{"compound": "AcMoO3", "space_group": "R-3c", "method": "r2SCAN", "formation energy per atom [eV atom⁻¹]": -2.8}
{"compound": "Y3Co3Fe2O12", "space_group": "Ia-3d", "method": "r²SCAN+U", "incompressibility [GPa]": 165}
{"compound": "tetragonal BiCoO3", "space_group": "P4mm", "observed": "ordered moment 2.93 μB (tetragonal, for Co, 300 K)", "method": "r²SCAN+U", "largest site-resolved magnetic moment [μ_B]": 2.72, "saturation magnetic polarisation J_s [T]": 0.00, "lowest energy among non-FM spin configurations, referenced to FM [meV per magnetic atom]": -142}
{"compound": "Cs2Mg2FeTe4", "space_group": "Ibam", "method": "PBE", "average volume per atom [Å³/atom]": 38}